According to DFT (r2SCAN), the (211) SrAg2Au surface (space group No. 139) (remark: perhaps lowered by a distortion) has a surface energy γ of 0.41 J/m^2. At the r²SCAN+rVV10 level, the (0001) Sc2ON surface (space group No. 166) shows a surface energy γ of 2.20 J/m^2. According to DFT (r2SCAN), the (103) surface of RhZn8Si7Sb16 (space group I-4) has a surface energy γ of 0.65 J/m^2. At the DFT (r2SCAN) level, the (11-1) Cu16Zn8Ge8OS31 surface (space group No. 8) shows a surface energy γ of 0.56 J/m^2. According to DFT (r2SCAN), the (010) Tm2Ni2In surface (space group No. 65) (ISPIN = 1) has a surface energy γ of 1.31 J/m^2. At the r²SCAN+rVV10 level, the (101) AgIn2AsS2 surface (space group No. 9) shows a surface energy γ of 0.55 J/m^2. At the DFT (r2SCAN) level, the (001) double perovskite Sr2CaMoO6 surface shows a surface energy γ of 1.02 J/m^2. According to DFT (r2SCAN), the (010) lithium dichromate surface (space group No. 15) (ISPIN = 1) has a surface energy γ of 0.29 J/m^2. According to DFT (r2SCAN), the (011) titanium(IV) carbonate surface (space group No. 14) has a surface energy γ of 0.60 J/m^2. At the DFT (r2SCAN) level, the (102) GdNiC2 surface (space group No. 38) shows a surface energy γ of 1.59 J/m^2. At the DFT (r2SCAN) level, the (110) hexagonal tungsten bronze-type aluminium fluoride surface shows a surface energy γ of 0.69 J/m^2. At the DFT (r2SCAN) level, the (0001) surface of Ni2TiSi (space group P63/mmc) (no spin) shows a surface energy γ of 2.35 J/m^2. At the r²SCAN+rVV10 level, the (100) surface of MgSb2O6 (space group P42/mnm) shows a surface energy γ of 1.70 J/m^2. According to r²SCAN+rVV10, the (001) surface of In2Ga3As3S3 (space group Pmm2) has a surface energy γ of 0.82 J/m^2. According to DFT (r2SCAN), the (120) MoRu3P2 surface (space group No. 26) has a surface energy γ of 2.37 J/m^2. According to r²SCAN+rVV10, the (11-1) surface of AgCd2InS4 (space group Cm) has a surface energy γ of 0.51 J/m^2. At the r²SCAN+rVV10 level, the (31-2) CuHgInTe3 surface (space group No. 8) shows a surface energy γ of 0.41 J/m^2. At the DFT (r2SCAN) level, the (151) Y2Pt3In5 surface (space group No. 36) shows a surface energy γ of 1.14 J/m^2. At the DFT (r2SCAN) level, the (111) spinel cobalt rhodite surface (remark: may be polar) shows a surface energy γ of 1.58 J/m^2. According to DFT (r2SCAN), the (013) Fe13Ni3 surface (space group No. 38) has a surface energy γ of 2.51 J/m^2. At the DFT (r2SCAN) level, the (111) Ta3In surface (space group No. 223) shows a surface energy γ of 2.07 J/m^2. At the DFT (r2SCAN) level, the (011) Hf3IrN surface (space group No. 63) shows a surface energy γ of 2.20 J/m^2. At the DFT (r2SCAN) level, the (130) CoIr4 surface (space group No. 87) shows a surface energy γ of 2.97 J/m^2. According to DFT (r2SCAN), the (10-10) Zr2CdN surface (space group No. 194) has a surface energy γ of 1.63 J/m^2. At the DFT (r2SCAN) level, the (211) Hf2ZrSi2 surface (space group No. 127) shows a surface energy γ of 2.04 J/m^2. According to r²SCAN+rVV10, the (111) tin ditelluride surface (space group No. 140) has a surface energy γ of 0.31 J/m^2. At the DFT-PBEsol level, the (11-22) Mn5Si3-type Zr5Si3 surface (space group No. 193) shows a surface energy γ of 2.02 J/m^2. According to DFT (r2SCAN), the (130) surface of MgZr8 (space group Cmcm) has a surface energy γ of 1.60 J/m^2. At the DFT (r2SCAN) level, the (123) Y3Cu2Ga9 surface (space group No. 71) shows a surface energy γ of 1.06 J/m^2. At the DFT (r2SCAN) level, the (21-31) La2Rh3Ga surface (space group No. 166) (remark: perhaps lowered by a distortion) shows a surface energy γ of 1.26 J/m^2. According to DFT (r2SCAN), the (001) K2Cd2O3 surface (space group No. 14) has a surface energy γ of 0.50 J/m^2. At the r²SCAN+U level, the (01-12) Na2BaMnV2O8 surface (space group No. 147) shows a surface energy γ of 0.64 J/m^2.